1. w-aluminium nitride, nearest-neighbor Y_Al–Hf_Al pair, charge -1, spin 1, about Cs symmetry, nucleus: Hf with 5 N at 2.08 to 2.85 Å, part of the defect and with the most spin: DD-PBE0 on HSE06 geometries integrated spin magnetization in the atom's Voronoi volume 0.650 electrons